| compound | symmetry | system | theory | lowest optical phonon at the zone centre (negative if imaginary) [cm⁻¹] |
|---|---|---|---|---|
| trigonal ordered Cd0.375Hg0.25Zn0.375S | P3m1, no. 156 | at p = 1.5 GPa | r²SCAN | 15.05 |
| monoclinic ordered Sc3Al0.5Ga0.5Si2 | C2/m, no. 12 | - | PBEsol | 104.1 |